Calculated properties

- Ru2Co3Ni (space group P3m1), (11-20) slab, 5.2 Å film: HSEsol (remark: doubtful: the cells may be in different spin or electronic states, so their differences needn't come from the stated change) net moment 1.49 μB per atom
- AgBi2O3F (space group P21/m): DFT-PBEsol calculated band gap 1.41 eV
- MnPt6Zn5 (space group Cmmm): DFT-PBEsol (remark: not the ground state) energy of formation -0.53 eV per atom
- Pd12Au3Sb (space group P4/mmm): DFT-r2SCAN lattice constant a 4.004 Å, lattice constant c 15.66 Å